Simulation summary

LAK + Boltzmann transport with a constant mean free path run on Lu3Ni8Al (P63/mmc), r2SCAN structure (remark: the same calculation in r2SCAN missed its lab check) finished: apparent Hall density at T = 295 K based on the magnitude of the average RH = 2.37 ×10²² cm⁻³, ratio of Hall mobility to mean free path (in nm) at 295 K = 1.40 cm2/V·s
HSE06 + Boltzmann transport with a constant mean free path run on Rh3ScB (Pm-3m, cubic), r²SCAN geometry (remark: the same calculation in r2SCAN missed its lab check) finished: apparent Hall density at T = 295 K based on the magnitude of the average RH = 8.11 ×10²² cm⁻³, ratio of Hall mobility to mean free path (in nm) at 295 K = 0.548 cm2/V·s
LAK + Boltzmann transport with a constant mean free path run on InAu5K3 (Imma, orthorhombic), relaxed using the r2SCAN functional, a the shortest axis and b the longest (remark: the same calculation in r2SCAN missed its lab check) finished: apparent Hall density at T = 295 K based on the magnitude of the average RH = 0.671 ×10²² cm⁻³, ratio of Hall mobility to mean free path (in nm) at 295 K = 2.37 cm2/V·s
LAK + Boltzmann transport with a constant mean free path run on Pd2YGe (Pnma, orthorhombic), DFT structure at the r2SCAN level, a axis longest and c shortest (remark: the same calculation in r2SCAN missed its lab check; so anisotropic that a polycrystal's value can lie far from the mean) finished: apparent Hall density at T = 295 K based on the magnitude of the average RH = 2.58 ×10²² cm⁻³, ratio of Hall mobility to mean free path (in nm) at 295 K = 0.750 cm2/V·s